triclinic Hg<sub>8</sub>Pb<sub>3</sub> (P-1, #2) / DFT-r2SCAN / shear modulus 4 GPa / Young's modulus of elasticity 10 GPa
rhombohedral Mg<sub>3</sub>In<sub>2</sub>Se<sub>6</sub> (R-3m, #166), temperature: 600, bands: hse06, carriers: electrons, doping: 19 / strained cells' levels (r2SCAN, without spin-orbit coupling) / conduction-band deformation potential 3.2 eV
scheelite-type YVO<sub>4</sub> / DFT-r2SCAN / net spin moment 0.0 μB/atom
rhombohedral NaBiTe<sub>2</sub> (R-3m, #166) / r2SCAN, of the electrons alone, at long wavelengths / optical birefringence 1.041 / optical index n 3.461
tetragonal InGaN<sub>2</sub> (I-42d, #122) / r2SCANh / cell volume per atom 13 Å³ per atom
rock-salt YS (Fm-3m) / r2SCAN+rVV10 / majority-minus-minority spin polarisation of the current 0.00 % / v<sub>F</sub> (rms) 9.34 10⁵ m/s / lowest intraband plasma frequency over all polarization directions 6.99 eV / electron mean free path–resistivity product λρ_0 9.9 10⁻¹⁶ Ω m² / ρ × λ (best axis) 9.9 10⁻¹⁶ Ω m² / ρλ along the worst axis 9.9 10⁻¹⁶ Ω m²
tetragonal TaNbO<sub>4</sub> (I4<sub>1</sub>md, #109), (100) face / DFT-r2SCAN / surface energy γ 1.1 J m⁻²
TlEr3Te2 (C2/m) / r2SCAN+rVV10 / ρ 9.37 g/cm³ / decomposition energy (negative if stable) 12 meV per atom / electronic DOS g(E<sub>F</sub>) 0.23 per eV per atom
orthorhombic Tb<sub>2</sub>Ni<sub>3</sub>Si<sub>5</sub> (Ibam, #72) / DFT-r2SCAN / ρ 7.07 g/cm³ / decomposition energy (negative if stable) -17 meV per atom / electronic DOS g(E<sub>F</sub>) 0.24 per eV per atom
tetragonal AgCuHgSnTe<sub>4</sub> (I-4, #82) / r2SCAN+rVV10 / phonon mean free path at which the normalized cumulative κ<sub>L</sub> reaches 0.5 (BTE with r2SCAN, T = 300 K) 90.8 nm / four-phonon scattering rate of heat-carrying phonons normalized to their total rate at 300 K (Boltzmann equation, r2SCAN functional) 26.7 %
tetragonal MgCd<sub>2</sub>ZnS<sub>4</sub> (I-4, #82) / r2SCAN+rVV10 / κ<sub>ph</sub>,a (300 K, r2SCAN BTE) 8.24 W m-1 K-1 / κ<sub>L</sub> along b at 300 K (r2SCAN, phonon BTE) 8.24 W m-1 K-1 / lattice thermal conductivity along the c axis at 300 K (BTE, r2SCAN) 7.70 W m-1 K-1 / phonon mean free path at which the normalized cumulative κ<sub>L</sub> reaches 0.5 (BTE with r2SCAN, T = 300 K) 197.0 nm / average LTC at 300 K excluding isotope scattering, from r2SCAN Boltzmann transport calculations 8.26 W m-1 K-1 / four-phonon scattering rate of heat-carrying phonons normalized to their total rate at 300 K (Boltzmann equation, r2SCAN functional) 16.8 %
orthorhombic Ba<sub>4</sub>CaMg<sub>3</sub> (Pmmm, #47) / isotropic Eliashberg theory in r2SCAN / superconducting transition temperature from isotropic Eliashberg theory 0.1 K